[LC-ωPBE-D3(BJ)/SMD//B3LYP-D4] aqueous-phase scission of the silicon–nitrogen bond in Si(CH3)(NH2)2-NHSiH3 (a molecular model for SiCN) by H3PO4, 3 further explicit waters, etchant at 1 mol/L, associative path (remark: this method missed its lab check; probably overstates the barrier, as another protonated group would leave first; ωB97M-V's Si-N barriers are far below those from measured etch rates): ΔG‡ at 25 °C (maximum rise in G from the reactants or any prior minimum) = 54.4 kJ mol⁻¹, log10 of the Eyring rate constant per bond (s⁻¹) at 25 °C and 1 M etchant = 3.3
[RPBE ΔSCF on r²SCAN+rVV10 geometries] Ru(0001) surface with a 1/4 ML p(2×2) oxygen adlayer in hcp hollow sites, C atom (bonded to 3 H and Si; one of 3 alike) of intact adsorbed SiMe3F, coverage 0.99 per nm² (remark: its lab check passed, but had no case like this; the hole is probably overscreened in this small cell): C 1s core-electron binding energy (CEBE) from E_F on a scale anchored to one measured line = 284.48 eV
[rev-vdW-DF2//r²SCAN+rVV10] clean Mo(110), reaction [C5H14NSi]* + GaMe3 → Me* + [C5H14NSi]GaMe2* (GaMe3 = trimethylgallium) at a full inhibitor layer of (dimethylamino)trimethylsilane (bound by SiMe3(NMe2) → SiC5H14N* + ½ H2; 2.0 per nm²), 1.54 nm² cell (remark: not checked against measurements): ΔE_r for forming the adsorbed products from the non-interacting reactants = 0.24 eV
[r²SCAN+rVV10] Cl2 adsorbed on Si(100)-(2×1), with one OH and one H on each dimer, and every OH on the same side of the row, coverage 0.85 per nm², reacted: split into 2 × Cl (on Si), 1 Cl-Cl bond opened (remark: not checked against measurements; other products may be lower): reactive adsorption energy from the gas (negative if exothermic) = -3.82 eV
[B3LYP-D4/C-PCM] Si–Ge bond cleavage in SiH(GeH3)(OH)-GeH3 (a cluster model of SiGe) by OH⁻ in aqueous solution, 3 further explicit waters, etchant at 1 mol/L, associative path (remark: this method missed its lab check; ωB97M-V's barriers for Ge and SiGe are far above those from measured etch rates): free energy rise between the two structures that determine the ωB97M-V barrier (25 °C) = 64.4 kJ mol⁻¹
[r2SCAN] amorphous oxide with a metal composition of In:Ga:Zn = 1:4:1, O atom (bonded to 1 In and 2 Ga; 3.48 Å from the defect) at interstitial H (charge +1; as a hydroxyl; nearest metals In at 2.5 Å, In at 2.7 Å, Ga at 3.0 Å, In at 3.2 Å and In at 3.3 Å) (remark: not checked against measurements; a learned potential made the glass; without the cell's charged background, about 0.2 eV higher per unit of positive charge; with the core hole its sign may differ): O 1s binding energy shift in the initial-state approximation, relative to the O mean in the pristine film = 0.28 eV, initial-state O 1s core-level shift (CLS) from the same atom's binding energy in the pristine structure = 0.10 eV
[harmonic free energies on rev-vdW-DF2] adlayer of PF3 on the Al termination of NiAl(100), 1.0 nm² cell (remark: not checked against measurements; rough, and ignores reactions; a lower bound, as no denser layer was counted): equilibrium surface coverage at 200 °C under 10 Pa of PF3 = 3.0 per nm², equilibrium surface coverage at 300 °C under 10 Pa of PF3 = 3.0 per nm², equilibrium surface coverage at 400 °C under 10 Pa of PF3 = 3.0 per nm²
[PBE0-D3(BJ)//ωB97X-D3(BJ)] the gas-phase ion-pair formation e⁻ + ZnEt(SiMe3) → Zn(SiMe3)⁺ + C2H5⁻ + e⁻ (remark: not checked against measurements): thermodynamic threshold energy at 0 K = 8.87 eV